{"compound": "zinc molybdate (ZnMoO4)", "space_group": "Cmcm", "method": "r2SCAN meta-GGA", "weighted surface energy γ̄ (Wulff shape) [J m-2]": 0.42, "Wulff area fraction of the main facet family [%]": 50, "equilibrium crystal shape (ECS) flatness": 1.44, "elongation of the equilibrium morphology": 1.35, "particle sphericity from the Wulff construction": 0.86, "energy of formation of a 5 nm nanocrystal [eV per atom]": -1.920}
{"compound": "NaTl2SbTe3", "space_group": "P213", "method": "r2SCAN+rVV10", "weighted surface energy γ̄ (Wulff shape) [J m-2]": 0.31, "Wulff area fraction of the main facet family [%]": 37, "equilibrium crystal shape (ECS) flatness": 1, "elongation of the equilibrium morphology": 1, "particle sphericity from the Wulff construction": 0.95, "energy of formation of a 5 nm nanocrystal [eV per atom]": -0.355}
{"compound": "BaPt3O4", "space_group": "Pm-3n", "method": "r2SCAN meta-GGA", "weighted surface energy γ̄ (Wulff shape) [J m-2]": 0.79, "equilibrium crystal shape (ECS) flatness": 1, "elongation of the equilibrium morphology": 1, "particle sphericity from the Wulff construction": 0.96, "energy of formation of a 5 nm nanocrystal [eV per atom]": -0.988}
{"compound": "Cu2Au3", "space_group": "P4132", "experimental value": "Cu0.4Au0.6 (alloy): mean surface energy 0.91 J/m² (1123 K)", "method": "r2SCAN meta-GGA", "weighted surface energy γ̄ (Wulff shape) [J m-2]": 1.11, "equilibrium crystal shape (ECS) flatness": 1, "elongation of the equilibrium morphology": 1, "particle sphericity from the Wulff construction": 0.98, "energy of formation of a 5 nm nanocrystal [eV per atom]": 0.110}
{"compound": "Hg2Sc6N3S2", "space_group": "P-3m1", "method": "r2SCAN meta-GGA", "weighted surface energy γ̄ (Wulff shape) [J m-2]": 1.05, "equilibrium crystal shape (ECS) flatness": 1.12, "elongation of the equilibrium morphology": 1, "particle sphericity from the Wulff construction": 0.87, "energy of formation of a 5 nm nanocrystal [eV per atom]": -1.556}
{"compound": "BiAs3O9", "space_group": "P-3m1", "method": "r2SCAN meta-GGA", "weighted surface energy γ̄ (Wulff shape) [J m-2]": 0.52, "Wulff area fraction of the main facet family [%]": 38, "equilibrium crystal shape (ECS) flatness": 1.44, "elongation of the equilibrium morphology": 1, "particle sphericity from the Wulff construction": 0.91, "energy of formation of a 5 nm nanocrystal [eV per atom]": -1.248}
{"compound": "LiTaW3Se2S6", "space_group": "P63/mmc", "system": "face: (0 0 1)", "method": "r2SCAN meta-GGA", "weighted surface energy γ̄ (Wulff shape) [J m-2]": 0.42, "equilibrium crystal shape (ECS) flatness": 6.33, "elongation of the equilibrium morphology": 1, "energy of formation of a 5 nm nanocrystal [eV per atom]": -0.906}
{"compound": "TiSn2O4", "space_group": "P42/mbc", "system": "face: (0 0 1)", "method": "r2SCAN meta-GGA", "weighted surface energy γ̄ (Wulff shape) [J m-2]": 0.36, "Wulff area fraction of the main facet family [%]": 48, "equilibrium crystal shape (ECS) flatness": 1, "elongation of the equilibrium morphology": 2.8, "particle sphericity from the Wulff construction": 0.83, "energy of formation of a 5 nm nanocrystal [eV per atom]": -2.154}
{"compound": "Sc7Zr11HgB34Bi", "space_group": "P3m1", "method": "DFT (PBEsol)", "weighted surface energy γ̄ (Wulff shape) [J m-2]": 0.89, "Wulff area fraction of the main facet family [%]": 82, "equilibrium crystal shape (ECS) flatness": 8.62, "elongation of the equilibrium morphology": 1}
{"compound": "LiGaMo4O8", "space_group": "F-43m", "method": "r2SCAN+U", "weighted surface energy γ̄ (Wulff shape) [J m-2]": 1.26, "equilibrium crystal shape (ECS) flatness": 1, "elongation of the equilibrium morphology": 1, "energy of formation of a 5 nm nanocrystal [eV per atom]": -1.876}
{"compound": "lead dioxide (PbO2)", "space_group": "P21/c", "method": "r2SCAN meta-GGA", "weighted surface energy γ̄ (Wulff shape) [J m-2]": 0.94, "Wulff area fraction of the main facet family [%]": 23, "equilibrium crystal shape (ECS) flatness": 1.06, "elongation of the equilibrium morphology": 1.15, "particle sphericity from the Wulff construction": 0.93, "energy of formation of a 5 nm nanocrystal [eV per atom]": -0.855}
{"compound": "Ta3Al2C", "space_group": "P4132", "method": "r2SCAN meta-GGA", "weighted surface energy γ̄ (Wulff shape) [J m-2]": 2.59, "equilibrium crystal shape (ECS) flatness": 1, "elongation of the equilibrium morphology": 1, "particle sphericity from the Wulff construction": 0.98, "energy of formation of a 5 nm nanocrystal [eV per atom]": -0.235}
{"compound": "K2B4N5H", "space_group": "Pnma", "method": "r2SCAN meta-GGA", "remark": "with most of the surface rearranged", "weighted surface energy γ̄ (Wulff shape) [J m-2]": 0.46, "Wulff area fraction of the main facet family [%]": 46, "equilibrium crystal shape (ECS) flatness": 1.15, "elongation of the equilibrium morphology": 3.67, "particle sphericity from the Wulff construction": 0.73, "energy of formation of a 5 nm nanocrystal [eV per atom]": -0.938}
{"compound": "Ag", "space_group": "P-3m1", "experimental value": "Ag (Fm-3m): mean surface energy 1.14 J/m² (crystal-vapor)", "method": "DFT-LDA", "weighted surface energy γ̄ (Wulff shape) [J m-2]": 0.90, "Wulff area fraction of the main facet family [%]": 40, "equilibrium crystal shape (ECS) flatness": 1.7, "elongation of the equilibrium morphology": 1, "particle sphericity from the Wulff construction": 0.87, "energy of formation of a 5 nm nanocrystal [eV per atom]": 0.230}
{"compound": "CaCuF4", "space_group": "I4/mcm", "method": "r2SCAN meta-GGA", "weighted surface energy γ̄ (Wulff shape) [J m-2]": 0.67, "Wulff area fraction of the main facet family [%]": 41, "equilibrium crystal shape (ECS) flatness": 1, "elongation of the equilibrium morphology": 1.06, "particle sphericity from the Wulff construction": 0.94, "energy of formation of a 5 nm nanocrystal [eV per atom]": -2.994}
{"compound": "ZnMo2O4", "space_group": "Fd-3m", "method": "r2SCAN+U", "weighted surface energy γ̄ (Wulff shape) [J m-2]": 1.68, "equilibrium crystal shape (ECS) flatness": 1, "elongation of the equilibrium morphology": 1, "particle sphericity from the Wulff construction": 0.96, "energy of formation of a 5 nm nanocrystal [eV per atom]": -1.722}